DFT results

rutile (TiO$_{2}$), (110) slab, 12.9 Å film; DFT-LDA; computed minimum direct band gap 2.024 eV; vs experimental value: bulk TiO2 (rutile, P42/mnm): smallest direct gap = 3.2 eV
GeS$_{2}$ (space group P4$_{2}$/nmc), 2D form, 1 layer; DFT-LDA; computed minimum direct band gap 1.477 eV